bare Ru(0001) slab, tetraisopropoxohafnium adsorbed on a full inhibitor layer of aniline (bound by aniline → C6H6N* + ½ H2; 1.9 per nm²), 1.57 nm² cell by transition-state theory on optB88-vdW//r2SCAN+rVV10 (remark: not checked against measurements; with estimated vibrations) → Arrhenius desorption activation energy of the intact molecule at 250 °C 2.12 eV, base-10 logarithm of the rate constant for desorption of the intact molecule in s⁻¹ at 150 °C -3.8, base-10 logarithm of the rate constant for desorption of the intact molecule in s⁻¹ at 250 °C 1.1, base-10 logarithm of the rate constant for desorption of the intact molecule in s⁻¹ at 350 °C 4.4
bare W(110) slab, MoF6 adsorbed, 1.13 nm² cell by transition-state theory on optB88-vdW//r2SCAN+rVV10 (remark: not checked against measurements) → Arrhenius desorption activation energy of the intact molecule at 250 °C 2.67 eV, base-10 logarithm of the rate constant for desorption of the intact molecule in s⁻¹ at 150 °C -15.5, base-10 logarithm of the rate constant for desorption of the intact molecule in s⁻¹ at 250 °C -9.4, base-10 logarithm of the rate constant for desorption of the intact molecule in s⁻¹ at 350 °C -5.3, base-10 logarithm of the rate constant for desorption of the intact molecule in s⁻¹ at 450 °C -2.3
amorphous SiO2 with 4.1 OH per 100 Å² of surface, SiH2I2 adsorbed, 1.45 nm² cell by transition-state theory on HSE06-D3(BJ)//r2SCAN+rVV10 (remark: not checked against measurements; one patch of a glass that a learned potential made; the slab has a lower form) → Arrhenius desorption activation energy of the intact molecule at 250 °C 0.85 eV, base-10 logarithm of the rate constant for desorption of the intact molecule in s⁻¹ at 150 °C 6.6, base-10 logarithm of the rate constant for desorption of the intact molecule in s⁻¹ at 250 °C 8.5, base-10 logarithm of the rate constant for desorption of the intact molecule in s⁻¹ at 350 °C 9.8, base-10 logarithm of the rate constant for desorption of the intact molecule in s⁻¹ at 450 °C 10.7
bare a-HfO2, MoO2Cl2 adsorbed, 1.19 nm² cell by transition-state theory on ωB97M-V//r2SCAN+rVV10 (remark: not checked against measurements; one patch of a glass that a learned potential made) → Arrhenius desorption activation energy of the intact molecule at 250 °C 2.97 eV, base-10 logarithm of the rate constant for desorption of the intact molecule in s⁻¹ at 150 °C -17.4, base-10 logarithm of the rate constant for desorption of the intact molecule in s⁻¹ at 250 °C -10.6, base-10 logarithm of the rate constant for desorption of the intact molecule in s⁻¹ at 350 °C -6.0, base-10 logarithm of the rate constant for desorption of the intact molecule in s⁻¹ at 450 °C -2.8
bare Cu(111) slab, tetrakis(dimethylamido)hafnium adsorbed on a full inhibitor layer of 1,2,4-triazole (bound by triazole → C2H2N3* + ½ H2; 5.4 per nm²), 1.48 nm² cell by transition-state theory on optB88-vdW//r2SCAN+rVV10 (remark: not checked against measurements; with estimated vibrations) → Arrhenius desorption activation energy of the intact molecule at 250 °C 2.09 eV, base-10 logarithm of the rate constant for desorption of the intact molecule in s⁻¹ at 150 °C -2.6, base-10 logarithm of the rate constant for desorption of the intact molecule in s⁻¹ at 250 °C 2.2, base-10 logarithm of the rate constant for desorption of the intact molecule in s⁻¹ at 350 °C 5.4
amorphous Si3N4 with 4.3 NH2 and 4.3 NH per nm², bis(cyclopentadienyl)cobalt adsorbed, 1.16 nm² cell by transition-state theory on optB88-vdW//r2SCAN+rVV10 (remark: not checked against measurements; one patch of a glass that a learned potential made; the slab has a lower form) → Arrhenius desorption activation energy of the intact molecule at 250 °C 0.71 eV, base-10 logarithm of the rate constant for desorption of the intact molecule in s⁻¹ at 150 °C 8.3, base-10 logarithm of the rate constant for desorption of the intact molecule in s⁻¹ at 250 °C 10.0, base-10 logarithm of the rate constant for desorption of the intact molecule in s⁻¹ at 350 °C 11.1, base-10 logarithm of the rate constant for desorption of the intact molecule in s⁻¹ at 450 °C 11.8
bare Mo(110) slab, H2O adsorbed on a full inhibitor layer of ethanol (bound by EtOH → C2H5O* + ½ H2; 5.9 per nm²), 1.54 nm² cell by transition-state theory on optB88-vdW//r2SCAN+rVV10 (remark: r2SCAN+rVV10 missed its lab check on layers' densities and losses; includes a rearrangement of the surface; the reference surface relaxed to a lower form) → Arrhenius desorption activation energy of the intact molecule at 250 °C 0.45 eV, base-10 logarithm of the rate constant for desorption of the intact molecule in s⁻¹ at 150 °C 11.5, base-10 logarithm of the rate constant for desorption of the intact molecule in s⁻¹ at 250 °C 12.6